Simulation summary

HSE06 + Boltzmann transport with a constant relaxation time run on La₂InSi₂ [Pbam, no. 55], relaxed using the r2SCAN functional, c the shortest axis and b the longest (remark: the same calculation in r2SCAN missed its lab check on Hall coefficients for a constant mean free path; a component's sign depends on the scattering that is assumed; so anisotropic that a polycrystal's value can lie far from the mean) finished: ordinary low-field Hall coefficient RH for B ∥ a at 295 K (negative for electrons) = -3.20 ×10⁻¹⁰ m³/C, ordinary RH at 295 K (H ∥ b, low-field limit, negative if electron-like) = 3.15 ×10⁻¹⁰ m³/C, low-field ordinary RH (295 K, H ∥ c) = 26.0 ×10⁻¹⁰ m³/C, orientationally averaged weak-field ordinary Hall coefficient at 295 K = 8.64 ×10⁻¹⁰ m³/C
LAK + Boltzmann transport with a constant mean free path run on YAgSi [P-62m], r2SCAN structure (remark: the same calculation in r2SCAN missed its lab check; so anisotropic that a polycrystal's value can lie far from the mean) finished: ordinary low-field Hall coefficient RH for B ∥ a at 295 K (negative for electrons) = -54.9 ×10⁻¹⁰ m³/C, low-field ordinary RH (295 K, H ∥ c) = 83.9 ×10⁻¹⁰ m³/C, orientationally averaged weak-field ordinary Hall coefficient at 295 K = -8.62 ×10⁻¹⁰ m³/C
r2SCAN + Boltzmann transport with a constant relaxation time run on Pt₇Cu [Fm3̄m, no. 225], r2SCAN lattice parameters and atomic positions (remark: this method missed its lab check on Hall coefficients for a constant mean free path; the mean Hall coefficient's sign depends on the scattering that is assumed) finished: normal Hall coefficient at 295 K (low field, negative for n-type conduction) = -0.713 ×10⁻¹⁰ m³/C
r2SCAN with spin–orbit coupling + Boltzmann transport with a constant mean free path run on YNiSi3 [Cmmm], r2SCAN structure, axes a < c < b (remark: the same calculation in r2SCAN missed its lab check; a component's sign depends on the scattering that is assumed; so anisotropic that a polycrystal's value can lie far from the mean) finished: ordinary low-field Hall coefficient RH for B ∥ a at 295 K (negative for electrons) = -0.719 ×10⁻¹⁰ m³/C, ordinary RH at 295 K (H ∥ b, low-field limit, negative if electron-like) = 4.91 ×10⁻¹⁰ m³/C, low-field ordinary RH (295 K, H ∥ c) = -4.14 ×10⁻¹⁰ m³/C, orientationally averaged weak-field ordinary Hall coefficient at 295 K = 0.017 ×10⁻¹⁰ m³/C
HSE06 + Boltzmann transport with a constant relaxation time run on RhZn [Pm3̄m, no. 221], r2SCAN lattice parameters and atomic positions (remark: the same calculation in r2SCAN missed its lab check on Hall coefficients for a constant mean free path) finished: normal Hall coefficient at 295 K (low field, negative for n-type conduction) = 1.19 ×10⁻¹⁰ m³/C
PBEsol + Boltzmann transport with a constant relaxation time run on gamma-SrRh₂As₂, r2SCAN lattice parameters and atomic positions (remark: the same calculation in r2SCAN missed its lab check on Hall coefficients for a constant mean free path; the mean Hall coefficient's sign depends on the scattering that is assumed) finished: ordinary low-field Hall coefficient RH for B ∥ a at 295 K (negative for electrons) = 0.637 ×10⁻¹⁰ m³/C, low-field ordinary RH (295 K, H ∥ c) = 0.648 ×10⁻¹⁰ m³/C, orientationally averaged weak-field ordinary Hall coefficient at 295 K = 0.640 ×10⁻¹⁰ m³/C
HSE06 + Boltzmann transport with a constant mean free path run on LuPtGa [Pnma, no. 62], r²SCAN geometry, b < a < c setting (remark: the same calculation in r2SCAN missed its lab check; a component's sign depends on the scattering that is assumed; so anisotropic that a polycrystal's value can lie far from the mean) finished: ordinary low-field Hall coefficient RH for B ∥ a at 295 K (negative for electrons) = 3.07 ×10⁻¹⁰ m³/C, ordinary RH at 295 K (H ∥ b, low-field limit, negative if electron-like) = 0.097 ×10⁻¹⁰ m³/C, low-field ordinary RH (295 K, H ∥ c) = -0.688 ×10⁻¹⁰ m³/C, orientationally averaged weak-field ordinary Hall coefficient at 295 K = 0.828 ×10⁻¹⁰ m³/C
r2SCAN with spin–orbit coupling + Boltzmann transport with a constant relaxation time run on CrB-type NbB [Cmcm], r2SCAN structure, axes c < a < b (remark: the same calculation in r2SCAN missed its lab check on Hall coefficients for a constant mean free path) finished: ordinary low-field Hall coefficient RH for B ∥ a at 295 K (negative for electrons) = -4.80 ×10⁻¹⁰ m³/C, ordinary RH at 295 K (H ∥ b, low-field limit, negative if electron-like) = -3.95 ×10⁻¹⁰ m³/C, low-field ordinary RH (295 K, H ∥ c) = -8.79 ×10⁻¹⁰ m³/C, orientationally averaged weak-field ordinary Hall coefficient at 295 K = -5.85 ×10⁻¹⁰ m³/C